Sr₈AgIn₂ in C2/m by r2SCAN => shortest Sr–In bond length 3.39 angstrom, shortest Sr–Ag bond length 3.45 angstrom
BaSrCa₂Rh in P4/mmm by r2SCAN => shortest Ca–Rh bond length 2.88 angstrom, shortest Ba–Rh bond length 3.00 angstrom, shortest Ba–Sr bond length 4.07 angstrom
Mo₂Mn₂₁C₆ in Fm3̄m by r2SCAN => shortest Mn–C bond length 2.07 angstrom, shortest Mn–Mn distance 2.41 angstrom, shortest Mo–Mn bond length 2.48 angstrom
La₈IrIn₂ in C2/m by r2SCAN => shortest La–Ir bond length 2.77 angstrom, shortest La–La distance 3.14 angstrom, shortest La–In bond length 3.42 angstrom
PdAg5 in Immm by r2SCAN => shortest Ag–Ag distance 2.68 angstrom, shortest Pd–Ag bond length 2.77 angstrom
RaPa(PO₄)₂ in C2/c by r2SCAN => shortest P–O bond length 1.53 angstrom, shortest Pa–O bond length 2.32 angstrom, shortest Ra–O bond length 2.86 angstrom
CaCuScTe₃ in Cmcm by r2SCAN+rVV10 => shortest Cu–Te bond length 2.59 angstrom, shortest Sc–Te bond length 2.93 angstrom, shortest Ca–Te bond length 3.22 angstrom
Ca₃MgZn in Pm3̄m by r2SCAN => shortest Ca–Zn bond length 3.27 angstrom, shortest Ca–Mg bond length 3.43 angstrom, shortest Ca–Ca distance 3.57 angstrom
Nb₂RhTe₄ in C2/m by r2SCAN => shortest Rh–Te bond length 2.68 angstrom, shortest Nb–Te bond length 2.73 angstrom
SrCaHfSnO₆ in F4̄3m by r2SCAN => shortest Sn–O bond length 2.02 angstrom, shortest Hf–O bond length 2.04 angstrom, shortest Ca–O bond length 2.88 angstrom, shortest Sr–O bond length 2.88 angstrom
RbTl2UCl6 in R3 by r2SCAN+U => shortest U–Cl bond length 2.77 angstrom, shortest Tl–Cl bond length 3.17 angstrom, shortest Rb–Cl bond length 3.21 angstrom
RhPdAl2 in P4/mmm by r2SCAN => shortest Pd–Al bond length 2.61 angstrom, shortest Rh–Al bond length 2.61 angstrom
Cs₂AgI₃ in Pnma by r2SCAN+rVV10 => shortest Ag–I bond length 2.84 angstrom, shortest Cs–I bond length 3.79 angstrom
CuAmCl₆ in C2/m by r2SCAN+rVV10 => shortest Cu–Cl bond length 2.31 angstrom, shortest Am–Cl bond length 2.53 angstrom
Pd₂Al₁₃ in P1̄ by r2SCAN => shortest Pd–Al bond length 2.64 angstrom, shortest Al–Al distance 2.72 angstrom
BaLa2Mn6Si6 in I4/mmm by r2SCAN => shortest Si–Si distance 2.46 angstrom, shortest Mn–Si bond length 2.49 angstrom, shortest La–Si bond length 3.22 angstrom, shortest Ba–Si bond length 3.42 angstrom
VMoS₄ in P6̄m2 by r2SCAN+rVV10 => shortest V–S bond length 2.36 angstrom, shortest Mo–S bond length 2.40 angstrom
La₃Np₂O₁₀ in P1̄ by r2SCAN+U => shortest Np–O bond length 2.02 angstrom, shortest La–O bond length 2.34 angstrom
Nb12NiIn3 in Pmmm by r2SCAN => shortest Nb–Nb distance 2.44 angstrom, shortest Nb–Ni bond length 2.83 angstrom, shortest Nb–In bond length 2.91 angstrom
V5Mn6Si in Cmmm by r2SCAN => shortest V–Mn bond length 2.54 angstrom, shortest Mn–Si bond length 2.58 angstrom
NaScVF₆ in P4₂nm by r2SCAN+U => shortest Sc–F bond length 2.02 angstrom, shortest V–F bond length 2.08 angstrom, shortest Na–F bond length 2.21 angstrom
Ca2Pd2Ge3 in Cmcm by r2SCAN => shortest Ge–Ge distance 2.44 angstrom, shortest Pd–Ge bond length 2.56 angstrom, shortest Ca–Ge bond length 2.99 angstrom
C₅H₁₂N₂O in P2₁/c by r2SCAN+rVV10 => shortest H–N bond length 1.01 angstrom, shortest C–H bond length 1.09 angstrom, shortest C–O bond length 1.26 angstrom
TiRh₄Zn₃ in I4/mmm by r2SCAN => shortest Rh–Zn bond length 2.58 angstrom, shortest Ti–Rh bond length 2.61 angstrom
Ce₂Br₅F₂ in Cmmm by r2SCAN+U => shortest Ce–F bond length 2.25 angstrom, shortest Ce–Br bond length 2.93 angstrom
Ni3Rh2Pt4 in C2/m by r2SCAN => shortest Ni–Pt bond length 2.62 angstrom, shortest Rh–Pt bond length 2.62 angstrom
niobium pentachloride (NbCl₅) in P2₁/c by r2SCAN+rVV10 => shortest Nb–Cl bond length 2.26 angstrom
Bi6US12 in R-3 by r2SCAN+rVV10 => shortest U–S bond length 2.56 angstrom, shortest Bi–S bond length 2.73 angstrom
Rb₄HgPu₃S₈ in R3̄m by r2SCAN+rVV10 => shortest Pu–S bond length 2.77 angstrom, shortest Hg–S bond length 2.82 angstrom, shortest Rb–S bond length 3.29 angstrom
Mg₂Pt₃Ge in R3̄m by r2SCAN => shortest Pt–Ge bond length 2.49 angstrom, shortest Mg–Pt bond length 2.87 angstrom
Rb₂Cd₂BiAs in P4mm by r2SCAN+rVV10 => shortest Cd–As bond length 2.85 angstrom, shortest Cd–Bi bond length 3.00 angstrom, shortest Rb–As bond length 3.58 angstrom, shortest Rb–Bi bond length 3.62 angstrom
Zr₃C₂As in P6₃/mmc by r2SCAN => shortest Zr–C bond length 2.32 angstrom, shortest Zr–As bond length 2.75 angstrom